{"formula": "BaMg2Pb2 intermetallic", "sg": "No. 139", "case": "(103) face", "xc": "r2SCAN meta-GGA", "surface energy γ [J m-2]": 0.44}
{"formula": "20-micron layer of the 4H polytype of carbon with 4 × 10¹⁵ dopant atoms per cm³", "xc": "Quantum ESPRESSO (PBE)", "breakdown voltage (BV) [V]": 4210, "field at which the electron impact ionization coefficient reaches 10⁴ cm⁻¹ [MV/cm]": 6.39, "hole impact ionization threshold energy [eV]": 6.50}
{"formula": "HfO2: monoclinic HfO2 with 3 C and 1 Ti added, and 1 Hf and 1 O removed, in charge state +2, structure 3722e9", "xc": "Our DFT code (PBEsol)", "E − E_start [eV]": -0.32}
{"formula": "stannite Cu2ZnSiTe4 (001)", "case": "against: TiO2", "xc": "band alignment (HSE06, as a correction to r²SCAN+rVV10)", "conduction-band discontinuity ΔEc with respect to rutile TiO2 (HSE06) [eV]": 1.19, "HSE06 valence band offset Ev(rutile TiO2) − Ev(material) [eV]": -3.54, "limiting carrier injection barrier from rutile TiO2 (HSE06) [eV]": -3.54}